Rh$_2$Sn (Pnma) by DFT-HSE06 -> calculated band gap 0.00 eV
SbS$_2$ (C2/m) by r2SCAN+D3(BJ) -> lattice constant a 15.28 Å, lattice constant b 3.905 Å, lattice constant c 11.59 Å
dicalcium cuprate (Immm), As substitutional on O (next to 1 Cu), 1 of 15 replaced by DFT-HSE06 (remark: doubtful: the average over energy may be far from the value at the Fermi level itself, and can even change the other way) -> density of states within about 0.4 eV of the Fermi level 0.104 states/eV per atom
MoPd$_7$ (I4/mmm) by DFT-HSE06 (remark: doubtful: it includes the strain energy of another functional's geometry) -> energy of formation -0.10 eV/atom
Ga$_3$Al$_3$Sb$_2$PAs$_3$ (Cm), (010)-oriented surface, 18.4 Å thick film by DFT-HSE06 -> ionization energy 5.32 eV
Ti$_2$CuAl$_3$ (P6$_3$/mmc), (10$\bar{1}$0)-oriented surface, 8.9 Å thick film by PBEsol+DMFT -> largest lasting moment of a d shell in the paramagnet 0.513 μB, largest instantaneous moment of a d shell 1.728 μB, mass enhancement of the quasiparticles 1.384
PbCd$_3$Se$_3$S (Cm) by DFT-PBEsol -> transverse speed of sound in a polycrystal 1.298 km/s, elastic Debye temperature 143.9 K, hole mass (harmonic mean over directions) 0.693 m_e
Ti$_6$WIr$_5$ (Cmmm), neutral Ir-site vacancy (site 2 of 3), 36-site supercell by DFT (LDA) -> density of states within about 0.4 eV of the Fermi level 0.773 states/eV per atom